Simulation summary

| Formula | Space group | Case | Theory | Remark | Result |
|---|---|---|---|---|---|
| two-atom system of uncharged He and Fe in free space | - | lowest electronic state found | scalar-relativistic r2SCAN | - | energy separation of the two lowest-lying electronic configurations found at an internuclear distance of 0.05 Å 0.18 eV; energy separation of the two lowest-lying electronic configurations found at an internuclear distance of 0.1 Å 0.19 eV; energy separation of the two lowest-lying electronic configurations found at an internuclear distance of 0.125 Å 0.20 eV; energy separation of the two lowest-lying electronic configurations found at an internuclear distance of 0.15 Å 0.17 eV; energy separation of the two lowest-lying electronic configurations found at an internuclear distance of 0.2 Å 0.37 eV; energy separation of the two lowest-lying electronic configurations found at an internuclear distance of 0.25 Å 0.65 eV |
| [Mn(HPO4)(H2O)5](aq) | - | octahedral, sextet, ligand bound by 1 phosphoryl O, protonated at phosphoryl O; ligand, in any protonation state: phosphate | ωB97M-V/SMD//B3LYP-D4 with no outer waters | - | HOMO energy -8.957 eV; LUMO energy (may be a diffuse state) 0.503 eV; solvation free energy (continuum model) -342.2 kJ mol⁻¹; dipole moment μ 25.02 D |
| a-Ga-Zn-O (cation ratio Ga:Zn = 1:1) | - | O atom (bonded to 2 Ga and 1 Zn; 3.02 Å from the defect) at interstitial H (charge +1; as a hydroxyl; nearest metals Ga at 2.4 Å, Ga at 2.6 Å, Zn at 2.6 Å, Zn at 2.6 Å and Zn at 2.6 Å) | DFT (r2SCAN) | not checked against measurements; a learned potential made the glass; includes a lasting rearrangement of the glass; without the cell's charged background, about 0.2 eV higher per unit of positive charge; with the core hole its sign may differ | O 1s binding energy shift without final-state effects, relative to the O average in the defect-free film 0.14 eV; change in the atom's initial-state O 1s binding energy on introducing the defect -0.26 eV |
| gas-phase dissociative ionization e⁻ + SiF3(SMe) → SiF2(SMe)⁺ + F + 2 e⁻ | - | - | r2SCAN-D4//ωB97X-D3(BJ) | not checked against measurements | 0 K thermochemical limit for the reaction 14.32 eV |
| amorphous In-Ga-Zn oxide (In:Ga:Zn = 2:1:2) | - | O atom (bonded to 2 Ga and 1 Zn; 3.00 Å from the defect) at an O vacancy holding one H (charge +1; as H on metal; the missing O was bonded to 1 In, 1 Ga and 2 Zn; nearest metals Zn at 2.0 Å, Zn at 2.0 Å, Ga at 2.2 Å, In at 2.9 Å and Zn at 3.1 Å) | LAK on r2SCAN geometries | such values missed their lab check; a learned potential made the glass; includes a lasting rearrangement of the glass | ¹⁷O NMR quadrupolar coupling parameter C_Q 5.21 MHz |
| dissociative attachment of a free electron to WFCl (gas phase, products WCl⁻ and F) | - | - | CCSD(T)//ωB97X-D3(BJ) | not checked against measurements; a ground state's spin is unsure | 0 K thermochemical limit for the reaction 4.35 eV |
| Ru (0001), bare | - | reaction CoCp(CO)2 → CoCp(CO)2* (between the inhibitors; CoCp(CO)2 = dicarbonyl(cyclopentadienyl)cobalt) at a full inhibitor layer of bis(dimethylamino)dimethylsilane (bound by SiMe2(NMe2)2 → SiC6H17N2* + ½ H2; 1.9 per nm²), 1.57 nm² cell | optB88-vdW//r2SCAN+rVV10 | not checked against measurements; the inhibitors move aside, over an unknown barrier | reaction energy before product desorption, relative to the separated reactants -1.46 eV |
| hydrogen interstitial (H_i) in amorphous In-Zn oxide with In:Zn = 5:1 | - | charge -1, as a hydroxyl whose O is bonded to Zn at 2.17 Å, In at 2.20 Å, In at 2.34 Å, with the next O 1.53 Å from H | DFT (r2SCAN) | a learned potential made the glass; this method's wavenumbers just missed their lab check | harmonic wavenumber of the O–H stretching mode 2815 cm^-1; O–H distance 1.009 angstrom; Bader charge of the hydrogen atom 0.61 e |
| bare TiN(100) versus amorphous SiO2 with 4.1 OH per nm² | - | initial uptake of tricarbonyl(trimethylenemethane)ruthenium after the inhibitor (dimethylamino)trimethylsilane (100 Pa; a layer with a one-molecule gap in each cell wherever it stays), precursor at 10 Pa | transition-state theory on rev-vdW-DF2//r2SCAN+rVV10 (no better than guessing on published processes) | this method missed its lab check on sticking probabilities; first steps on ideal surfaces, not a film's selectivity; one patch of a glass that a learned potential made; the limits are for a further step that takes 1 s or no time; the reference surface relaxed to a lower form; the slab has a lower form; this approach missed its lab check on selectivity; uptake on SiO2 is rough | lower-bound log₁₀ uptake-rate ratio, TiN(100)/SiO2, at 150 °C 14.0; lower-bound log₁₀ uptake-rate ratio, TiN(100)/SiO2, at 250 °C 8.5; upper-bound log10 uptake-rate ratio TiN(100)/SiO2 at 150 °C 18.8; upper-bound log10 uptake-rate ratio TiN(100)/SiO2 at 250 °C 16.9 |
| underdense amorphous InGaZnO4 of density 5.53 g/cm³ | - | Ga atom (bonded to 4 O; 3.72 Å from the defect) at interstitial H (charge -1; as a hydroxyl; nearest metals Ga at 2.4 Å, Zn at 2.5 Å, Zn at 2.5 Å, Zn at 2.9 Å and Ga at 3.1 Å) | DFT (r2SCAN) | not checked against measurements; a learned potential made the glass; it may ionize in a larger cell; metals trap two of the electrons, and in HSE06 such forms are almost never as stable as charge +1; includes a lasting rearrangement of the glass; without the cell's charged background, about 0.2 eV higher per unit of positive charge; with the core hole its sign may differ | Ga 1s binding energy shift without final-state effects, relative to the Ga average in the defect-free film -0.26 eV; change in the atom's initial-state Ga 1s binding energy on introducing the defect -0.34 eV |
| SiCl(CH3)2/Cu(111) adsorption system | - | - | RPBE//rev-vdW-DF2 | the same calculation in rev-vdW-DF2 missed its lab check | ΔE_form (ref. CH4(g), SiH4(g), HCl(g), H2(g)) 0.18 eV |
| gas-phase ion-pair formation e⁻ + GaMe2(NHtBu) → GaMe(NHtBu)⁺ + CH3⁻ + e⁻ | - | - | B2GP-PLYP-D3(BJ)//ωB97X-D3(BJ) | not checked against measurements | 0 K thermochemical limit for the reaction 9.04 eV |
| bixbyite In2O3 | Ia-3 | Cu on In's site, charge -1, spin 1/2, on the In site with 6 O at a mean 2.19 Å, about C2 symmetry, nucleus: O with 3 In at 2.13 to 2.18 Å and 1 Cu at 2.17 Å, 2.17 Å from the atom with the most spin, mean of 2 alike | r2SCAN on HSE06 geometries | - | ¹⁷O nuclear quadrupole coupling e²Qq/h 0.91 MHz; atomic spin population (Voronoi partitioning) 0.065 electrons |
| bare (110)-oriented molybdenum surface | - | Ti atom (in ClTi; bonded to Cl, and to 4 Mo of the surface) of the adsorbed product of the step TiCl2* → TiCl* + Cl* (earlier: TiCl4 dissociates at its bond to Cl, then the fragment gives Cl to the face), coverage 0.89 per nm² | r2SCAN ΔSCF on r2SCAN+rVV10 geometries | not checked against measurements; the product may have lower forms; less sure for a transition metal in a compound | Ti 2p3/2 binding energy shift relative to Ti bonded to 4 Cl in gas-phase TiCl4, with the work function of the adsorbate-free surface added -6.46 eV; initial-state contribution to ΔCEBE(Ti 2p3/2) w.r.t. Ti bonded to 4 Cl in an isolated TiCl4 molecule, with the work function φ of the adsorbate-free slab added -2.70 eV; core-hole screening part of ΔE_B(Ti 2p3/2) relative to Ti coordinated by 4 Cl in TiCl4(g), with the adsorbate-free work function Φ added -3.76 eV |
| Hf_ad on free-standing ML h-BN | - | - | hybrid DFT (HSE06) | such sites, shapes and spins missed their lab check | N_↑ − N_↓ (q = 0) 2 μB; nearest-neighbour Hf–N distance in charge state 0 2.55 angstrom; Bader charge of the Hf atom in charge state 0 0.40 e; N_↑ − N_↓ (q = -1) 1 μB; nearest-neighbour Hf–N distance in charge state -1 2.35 angstrom; Bader charge of the Hf atom in charge state -1 0.27 e |
| methylated amorphous SiO2 with 2.8 × 10¹⁴ Si-CH3/cm² and 1.4 × 10¹⁴ OH/cm² (SiOCH model) | - | reaction OH* + tBuCOOH → O2CtBu* + H2O (tBuCOOH = pivalic acid), 1.45 nm² cell | r2SCAN+rVV10 | one patch of a glass that a learned potential made; the slab may have a lower form | q_B(reacting Si, TS) from Bader charge analysis 3.35 e; q_B(reacting H, TS) from Bader charge analysis 0.64 e |